- Cu3Au-type Pt3In: PET-OMAD-S (machine-learned potential) lowest optical-branch frequency at the BZ center (negative for an imaginary mode) 107.7 cm-1